{"compound": "3R-Lu2CCl2", "method": "LDA (VWN)", "calculated band gap [eV]": 0.8}
{"compound": "Ag2HgSnSTe3", "space_group": "Cm", "system": "+0.8% biaxial strain in the (010) plane", "method": "DFT (r2SCAN)", "remark": "doubtful: the gap is so narrow that the bands may be crossed or inverted", "calculated band gap [eV]": 0.1}
{"compound": "InGa4AlAs6", "space_group": "Pmm2, no. 25", "method": "DFT-LDA", "calculated band gap [eV]": 0.3}
{"compound": "LuCoGe3", "space_group": "I4mm", "method": "HISS", "calculated band gap [eV]": 0.0}
{"compound": "TaMo2Te6", "space_group": "C2/m, no. 12", "method": "hybrid DFT (HSE06)", "calculated band gap [eV]": 0.0}
{"compound": "CdTaNi2", "space_group": "P4/mmm, no. 123", "method": "hybrid DFT (HSE06)", "calculated band gap [eV]": 0.0}
{"compound": "PtCoNi4", "space_group": "Pmmm, no. 47", "system": "with the lattice vectors of MnCoNi4", "method": "PBEsol+DMFT", "calculated band gap [eV]": 0.0}
{"compound": "ordered Hf0.5Zr0.5Si2C3", "space_group": "Cm, no. 8", "system": "under biaxial strain of -1% in the (001) plane", "method": "DFT (r2SCAN)", "calculated band gap [eV]": 0.7}
{"compound": "PbCu2GeO4", "space_group": "I222, no. 23", "method": "hybrid DFT (HSE06)", "calculated band gap [eV]": 2.0}
{"compound": "C16H11IO", "space_group": "P1", "method": "HSE06+D3(BJ)", "calculated band gap [eV]": 2.9}
{"compound": "Ba3RuO6", "space_group": "C2/m, no. 12", "method": "PBEsol+DMFT", "calculated band gap [eV]": 0.0}
{"compound": "Co5Fe3", "space_group": "Pmmm", "method": "PBEsol+DMFT", "calculated band gap [eV]": 0.0}